First-principles data

Calculations on InGeSb2 [R-3m, No. 166] with HSE06 yield a computed band gap Eg of 0.00 eV.